Task: estimate the PBEsol result for TaNbN (P4/nmm) (+0.8% uniaxial strain along [110]).
Answer: cell length a 3.132 Å, cell parameter along the c axis 7.890 Å, density ρ 12.35 g cm⁻³, ⟨dNN⟩ 2.198 Å, shortest center-to-vertex distance in the N coordination polyhedron 2.197 Å and maximum first-shell N–neighbour separation r_max 2.244 Å